{"compound": "cubic Nb", "space_group": "#229", "system": "Fe_Nb defect", "method": "RPBE", "remark": "it's magnetic in only some functionals", "local magnetic moment of the Fe defect atom, positive when parallel to the cell's total moment [Bohr magnetons]": 1.28}
{"compound": "silicon oxycarbide (amorphous, 9 at% C, 0 at% H, model formula Si42C10O64)", "system": "one CO2 molecule, at one cell's lowest site, centred 2.91 Å from the nearest atom of the undisturbed glass, closest contact C to O 2.93 Å", "method": "r2SCAN+rVV10", "remark": "not checked against measurements; the glass is a bond-switching model; for the intact gas, which may also react with the glass", "solution energy (relative to the free gas, negative if bound) [eV]": -0.53, "ZPE correction to E_sol [eV]": 0.02}
{"compound": "clean (-111)-oriented monoclinic ZrO2 surface", "system": "surface Zr atom (bonded to H and 6 O; 0.8 Å below the adsorbate-free surface's top heavy atom) beside reacted SiH4 (split into SiH3 (on O) and H (on Zr)), coverage 0.75 per nm²", "method": "r2SCAN ΔSCF on r2SCAN+rVV10 geometries", "remark": "its lab check passed, but had no case like this; its calibration, in a metal, may not carry over; other products may be lower; less sure for a transition metal in a compound", "binding energy Eb of the zirconium 3d5/2 level with respect to the vacuum level of the surface without adsorbates (calibrated to one measured line) [eV]": 186.20}
{"compound": "SiH3Cl(a) → SiH2Cl(a) + H(a) on Si-terminated t-MoSi2(112) predosed to a coverage of 12.1 O atoms/nm²", "system": "1.24 nm² cell", "method": "harmonic transition-state theory on optB88-vdW//rev-vdW-DF2", "remark": "the same calculation in rev-vdW-DF2 missed its lab check on clean surfaces' barriers; the layer has a lower arrangement that the search missed; the surface itself rearranges; may include a further rebuilding of the surface", "common logarithm of the reaction probability per surface collision from the gas phase at 300 °C, layer blocking not included": -9.6}
{"compound": "clean Ru(0001) surface", "system": "C atom (bonded to H and 2 C; one of 2 alike) of intact adsorbed PhSH, coverage 0.99 per nm²", "method": "r2SCAN+rVV10", "remark": "at best metastable, as a reacted form is lower", "length of the C–H bond [Å]": 1.09, "length of the shortest carbon–carbon bond [Å]": 1.43, "largest bond length d(C–C) [Å]": 1.44, "perpendicular height above the outermost heavy atom of the adsorbate-free substrate [Å]": 2.2}
{"compound": "As-doped 2H-WS2 (P63/mmc, 6.25% of S sites substituted, 2.3×10²¹ cm⁻³)", "system": "bulk layered crystal, periodic array of neutral dopants, at the undoped r2SCAN+rVV10 lattice", "method": "r2SCAN on r2SCAN+rVV10 geometries", "remark": "not checked against measurements", "difference in Fermi level depth in the valence band (with SOC minus without, undoped host, rigid bands, equal hole count) [eV]": -0.058}
{"compound": "amorphous Al2O3 with 7.2 OH per nm²", "system": "reaction O-H* + MoCl5 → O-MoCl4* + HCl at a full inhibitor layer of isopropanol (bound by iPrOH + OH* → C3H7O* + H2O; 3.6 per nm²), less one molecule per cell,, 1.11 nm² cell", "method": "optB88-vdW//r2SCAN+rVV10", "remark": "not checked against measurements; one patch of a glass that a learned potential made; the slab has a lower form", "apparent barrier (transition state vs. separated reactants) [eV]": -0.37, "ΔE‡ (from the adsorbed state) [eV]": 0.74, "ΔETS, inhibited minus uninhibited surface, each at its best site [eV]": 0.86, "reaction energy from the separated reactants to the adsorbed products [eV]": -1.06, "reaction energy from the separated reactants to the separated products [eV]": -0.85}
{"compound": "isolated system of one neutral arsenic atom and one neutral bismuth atom", "system": "lowest electronic state found, relative to the separate atoms", "method": "scalar-relativistic Hartree-Fock", "remark": "not checked against measurements; lacks spin-orbit coupling, which matters here", "pair potential V(r) at r = 1.8 Å [eV]": 7.540, "pair potential V(r) at r = 2 Å [eV]": 2.474, "pair potential V(r) at r = 2.2 Å [eV]": 0.427}
{"compound": "[Sb(OH)(H2O)4]²⁺ in aqueous solution", "system": "square pyramidal, singlet", "method": "ωB97M-V/SMD//B3LYP-D4 with 12 explicit outer waters", "mean sum of IAO partial charges on the outer water molecules [e]": 0.55}
{"compound": "gas-phase addition MoO2(acac)2 + SiH4 → MoH(O)(SiH3O)(acac)2", "system": "acac: acetylacetonate", "method": "PW6B95-D3(BJ)//ωB97X-D3(BJ)", "remark": "not checked against measurements", "enthalpy of the singlet transition state relative to the separated reactants at 298 K [kJ/mol]": 115.3}
{"compound": "HfCl4 adsorbed on bare Ta(110)", "system": "coverage 0.81 per nm², intact", "method": "RPA@PBEsol//r2SCAN+rVV10", "remark": "not checked against measurements; partly dissociated, with a bond stretched by over 18%", "adsorption energy E_ads (negative = exothermic) [eV]": -2.86}
{"compound": "amorphous SiO2 with 4.1 OH per nm²", "system": "N atom (in C12H34N4Zr; bonded to H, 2 C and Zr; donating an H bond to O) of reacted Zr(NEtMe)4 (turned into C12H34N4Zr (with H2 from the slab, on O)), coverage 0.69 per nm²", "method": "PBEsol ΔSCF on r2SCAN+rVV10 geometries", "remark": "its lab check passed, but had no case like this; one small patch, and a learned potential made the glass; the surface is metastable, as it has a lower form; other products may be lower", "binding energy Eb of the nitrogen 1s level with respect to the vacuum level of the surface without adsorbates (calibrated to one measured line) [eV]": 405.15}
{"compound": "the reaction RuCl4* + H* → RuCl3* + HCl* on Al-terminated RuAl(100)", "method": "harmonic transition-state theory on RPBE//rev-vdW-DF2", "remark": "a bond is so stretched that an adsorbate may be little more than its pieces; only an estimate, as no saddle converged", "common logarithm of the rate constant of the back reaction in s⁻¹ per site, at 300 °C and unit coverages": 2.0}
{"compound": "reaction TiSi2(s) + SiCl4(g) → 3 Si(s) + TiCl4(g)", "method": "optB88-vdW//rev-vdW-DF2", "remark": "this method missed its lab check, putting depositions too far uphill", "electronic energy change of the reaction, ΔE [eV]": -0.70, "ΔrG at 200 °C, pi = 1 bar for every gas [eV]": -0.78, "ΔrG at 300 °C, pi = 1 bar for every gas [eV]": -0.79, "ΔrG at 400 °C, pi = 1 bar for every gas [eV]": -0.81}
{"compound": "clean W(110) surface", "system": "reaction HfCl4 → HfCl3* + Cl* at a full inhibitor layer of pentanenitrile (bound by BuCN → C5H8N* + ½ H2; 2.7 per nm²), 1.48 nm² cell", "method": "rev-vdW-DF2//r2SCAN+rVV10", "remark": "not checked against measurements; the top may be a constrained point on the way into the layer", "apparent barrier (transition state vs. separated reactants) [eV]": -0.13, "ΔETS, inhibited minus uninhibited surface, each at its best site [eV]": 2.49}
{"compound": "an O vacancy with added N near the interface of monoclinic HfO2(001) on amorphous SiO2", "system": "0.2 Å into the monoclinic HfO2 from interface 1", "method": "HSE06", "remark": "one site in one model; a metastable level; this method missed its lab check", "height of the 0/-1 charge-state transition level above the valence band maximum of monoclinic HfO2 [eV]": 2.17}